{"formula": "RuNi2Cu", "sg": "P-6m2", "xc": "SevenNet-l3i5 (machine-learned potential)", "lowest zone-centre optic mode frequency (negative when imaginary) [cm⁻¹]": 71.60}
{"formula": "Mg-Ir-Rh-In compound Mg3Ir2RhIn3", "sg": "P-62m", "case": "(10-10) facet, 13.2 Å thick", "xc": "LDA", "WF [eV]": 4.32}
{"formula": "Al4PAsSb2", "sg": "P3m1", "xc": "r2SCAN", "formation enthalpy [eV per atom]": -0.40}
{"formula": "Sc3CoAl3Sn2", "sg": "P-62m", "xc": "r²SCAN+rVV10", "mean density of states in a window of roughly ±0.2 eV centred on EF [states/eV per atom]": 0.333}